Computed values

MPB, on r²SCAN with the gap of HSE06 run on chalcopyrite LiGaTe2 finished: least pitch of two waveguides at 1550 nm = 1504 nm